First-principles data

Crystal & Symmetry & Case & Theory & Remark & Result \\
\hline
alpha-Al$_2$O$_3$ & - & Cr at an interstitial site, each chemical potential set to the energy per atom of the pure element & rev-vdW-DF2 with HSE06 band edges & a lower state may be missing; not checked against measurements & energy of defect formation with the Fermi level at the gap centre 5.51 eV; preferred defect charge q with the electron chemical potential at mid-gap 2 e \\
GaN & - & C-for-N substitution, each chemical potential set to the energy per atom of the pure element & r²SCAN with HSE06 band edges & not checked against measurements & energy of defect formation with the Fermi level at the gap centre 3.25 eV; preferred defect charge q with the electron chemical potential at mid-gap -1 e \\
3C-SiC & F-43m & Li on Si's site, with the pure elements as reservoirs & r²SCAN with HSE06 band edges & not checked against measurements & energy of defect formation with the Fermi level at the gap centre 5.49 eV; preferred defect charge q with the electron chemical potential at mid-gap 0.00 e \\
α-As2Te3 & C2/m & interstitial C, with the pure elements as reservoirs & r²SCAN+rVV10 with HSE06 band edges & a lower state may be missing; not checked against measurements & energy of defect formation with the Fermi level at the gap centre 3.48 eV; preferred defect charge q with the electron chemical potential at mid-gap 1 e \\
ZrO2 & P42/nmc & Sb on Zr's site, with the pure elements as reservoirs & HSE06 & a hybrid suits this metal reservoir poorly; not checked against measurements & energy of defect formation with the Fermi level at the gap centre 7.00 eV; preferred defect charge q with the electron chemical potential at mid-gap 1 e; defect formation energy at the valence band maximum (q = +1) 4.13 eV; defect formation energy at the valence band maximum (q = -1) 11.36 eV \\
polar orthorhombic HfO$_2$ & #29 & K at an interstitial site, each chemical potential set to the energy per atom of the pure element & HSE06 & a lower state may be missing; not checked against measurements & energy of defect formation with the Fermi level at the gap centre 6.41 eV; preferred defect charge q with the electron chemical potential at mid-gap 1 e; defect formation energy at the valence band maximum (q = +1) 3.37 eV; defect formation energy at the valence band maximum (q = 0) 8.18 eV \\
zinc-blende BP & #216 & Zn at an interstitial site, each chemical potential set to the energy per atom of the pure element & r²SCAN with HSE06 band edges & a lower state may be missing; not checked against measurements & energy of defect formation with the Fermi level at the gap centre 6.17 eV; preferred defect charge q with the electron chemical potential at mid-gap 2 e \\
AlAs & - & W-for-Al substitution, each chemical potential set to the energy per atom of the pure element & HSE06 & a hybrid suits this metal reservoir poorly; not checked against measurements & energy of defect formation with the Fermi level at the gap centre 4.01 eV; preferred defect charge q with the electron chemical potential at mid-gap 1 e; defect formation energy at the valence band maximum (q = +1) 2.96 eV; defect formation energy at the valence band maximum (q = 0) 4.31 eV; defect formation energy at the valence band maximum (q = -1) 6.22 eV \\